{"compound": "monoclinic Ca-Au-Sn compound Ca₃Au₉Sn₂", "space_group": "C2/m, no. 12", "system": "Zr_{Ca} defect (18-fold site), sublattice concentration 1/6", "method": "HSE06 hybrid DFT", "near-Fermi-level density of states (DOS, window half-width ≈ 0.4 eV) [states/eV per atom]": 0.356}
{"compound": "hexagonal calcium nickel arsenide Ca₆NiAs₂", "space_group": "P6̄2m, no. 189", "system": "Ni_{As} (q = 0) defect, calculated in a cell of 27 atoms", "method": "HSE06 hybrid DFT", "near-Fermi-level density of states (DOS, window half-width ≈ 0.4 eV) [states/eV per atom]": 0.387}